- 180° domain wall on (010) in polar orthorhombic (Pca21) Hf$_{0.958}$Si$_{0.042}$O$_2$, tetragonal component conserved, polar layers matched across the boundary, one sample of random alloy disorder on 216 sites: PBEsol on r²SCAN+rVV10 geometries (remark: not checked against measurements; the walls aren't all flat) DW energy 158 mJ/m², mean barrier for the wall to move one step, held flat (with oxygen staying in its cation tetrahedron) 104 mJ/m²
- the gas-phase dissociation InCl(OEt) → InCl + OEt: ωB97M-V//ωB97X-D3(BJ) (remark: not checked against measurements; a structure keeps a stray imaginary mode) bond dissociation energy (BDE) at 0 K 0.98 eV
- NiAl (CsCl prototype), Σ5 (310)[001] symmetric tilt GB, Zr on Al site, A = 0.78 nm² per solute: DFT-PBEsol (remark: not checked against measurements) effect of solute on work of separation, per solute atom, Rice-Wang (positive = cohesion-enhancing, negative = embrittling), ground-state solute site on either fracture surface 0.04 eV
- alpha-Al2O3 in R-3c, interstitial C, net spin 0 μB at charge +4 and 1 μB at charge +3, in a metastable form at charge +4: DFT-HSE06 (remark: the same atoms are lower as another defect; an unsure charge correction; other motions may carry the capture; such barriers missed their lab check, and real ones can be far lower) non-radiative electron-capture barrier by Marcus theory, starting from charge state +4 1.79 eV